crystal; space group; case; functional; remark; result
Mn3Ni2Th; P6/mmm, #191; -; r2SCAN; -; "shear modulus 49 GPa; tensile modulus 128 GPa"
AlO6SrTiY; P42/n, #86; -; r2SCAN; -; volume per atom 11.0 Å³/atom
Al2AsBi; I-42d, #122; -; r2SCAN+rVV10; -; "shear modulus 34 GPa; tensile modulus 86 GPa"
NaBiTc2O6; Pmn21; -; r2SCAN+rVV10; -; "largest site-resolved magnetic moment 1.52 Bohr magnetons; saturation magnetisation μ_0M_s 0.00 T; energy of the lowest non-ferromagnetic order relative to the ferromagnetic state -241 meV per magnetic atom"
AuTaO4; Cmmm; -; r2SCAN; -; magnetic moment 0.00 Bohr magnetons per atom
F6MgRe; R-3, #148; -; r2SCAN; the magnetic order is undecided; magnetic moment 0.38 Bohr magnetons per atom
Be(NO3)2; I-42d; -; r2SCAN+rVV10; -; volume per atom 20.6 Å³/atom
SrSc2TiS6; P212121; -; r2SCAN+rVV10; -; "volumetric mass density 3.23 g/cm3; decomposition energy ΔEd (compound minus competing phases) 28 meV per atom; crystal binding energy relative to isolated atoms 5.44 eV per atom"
NbSnTi2; P42/mmc, #131; (100) surface plane; r2SCAN; -; surface energy σ 1.75 J/m^2
MoN3Sc2; C222, #21; -; r2SCAN; -; volume per atom 10.8 Å³/atom
Zr3BN5; P-62m; -; r2SCAN; -; volume per atom 11.7 Å³/atom
ScSiBi4; C2/m; -; r2SCAN+rVV10; -; heat of formation -0.23 eV per atom
GaInMgO4; R3m, #160; -; r2SCAN; -; heat of formation -2.25 eV per atom
HfN5NiY3; C2/m, #12; -; r2SCAN; -; heat of formation -1.57 eV per atom
CaCu; P21/m, #11; no spin; r2SCAN; -; theoretical E_gap 0.00 eV
C4Mn4Y; I4/m, #87; double counting: fixed, bands: r2scan, kelvin: 600; r2SCAN+DMFT at 600 K with a fixed double counting, paramagnetic; -; "DMFT spectral gap in the paramagnetic state 0.0 eV; DMFT mass renormalization 1.37; Sommerfeld constant per formula unit calculated within DMFT 25.0 mJ/(mol K²); maximum single-axis long-lived local moment of the paramagnetic phase from DMFT 0.32 Bohr magnetons; maximum root-mean-square z component of the instantaneous local moment in DMFT 1.90 Bohr magnetons"